Computed values

Task: estimate the SCAN+rVV10 result for intermetallic AgAl5 (P3m1).
Answer: near-Fermi-level density of states (DOS, window half-width ≈ 0.4 eV) 0.356 states/eV per atom

Q: What does DFT (PBEsol) give for GePt10Si4 (P-1)?
A: The near-Fermi-level density of states (DOS, window half-width ≈ 0.4 eV) is 0.243 states/eV per atom.

Q: What does DFT (PBEsol) give for intermetallic Sr2Ca2MgAg (P-1)?
A: The near-Fermi-level density of states (DOS, window half-width ≈ 0.4 eV) is 0.996 states/eV per atom.

Task: estimate the DFT (PBEsol) result for W9SnPt17 (Imm2).
Answer: near-Fermi-level density of states (DOS, window half-width ≈ 0.4 eV) 0.545 states/eV per atom

Q: What does DFT (PBEsol) give for OsRu8As6 (R-3)?
A: The near-Fermi-level density of states (DOS, window half-width ≈ 0.4 eV) is 0.718 states/eV per atom and the mixing enthalpy with respect to P-3m1 Ru3As2 and P-3m1 Os3As2 is 0.079 meV atom⁻¹.

Q: What does r2SCAN meta-GGA give for intermetallic Y4RhAl (F-43m)?
A: The near-Fermi-level density of states (DOS, window half-width ≈ 0.4 eV) is 0.775 states/eV per atom.

Task: estimate the DFT-LDA result for a copper substitutional on nickel in intermetallic Ru2PtNiAl4 (P4/mmm) (1 in 4).
Answer: near-Fermi-level density of states (DOS, window half-width ≈ 0.4 eV) 0.287 states/eV per atom

Task: estimate the DFT (PBEsol) result for intermetallic ScZrRh2 (Fm-3m).
Answer: near-Fermi-level density of states (DOS, window half-width ≈ 0.4 eV) 0.759 states/eV per atom

Task: estimate the DFT-LDA result for palladium bismuth telluride (Pd2BiTe3) (P-3m1).
Answer: near-Fermi-level density of states (DOS, window half-width ≈ 0.4 eV) 0.497 states/eV per atom

Task: estimate the r2SCAN meta-GGA result for a neutral vacant silicon site (site 3 of 3) in calcium nickel aluminum silicide (Ca2Ni3AlSi4) (P-4m2) (30-atom cell).
Answer: near-Fermi-level density of states (DOS, window half-width ≈ 0.4 eV) 0.452 states/eV per atom

Q: What does DFT (PBEsol) give for a potassium substitutional on barium in barium palladium gold germanide (BaPdAuGe2) (Cmme) (1 in 6)?
A: The near-Fermi-level density of states (DOS, window half-width ≈ 0.4 eV) is 0.500 states/eV per atom.

Task: estimate the r²SCAN+rVV10 result for a neutral lanthanum antisite on the iron site (7-fold site) in lanthanum iron germanide (LaFe3Ge2) (P63/mmc) (36-atom cell).
Answer: near-Fermi-level density of states (DOS, window half-width ≈ 0.4 eV) 0.617 states/eV per atom, spin polarisation near the Fermi level -20.72 % and maximum local spin moment 2.822 Bohr magnetons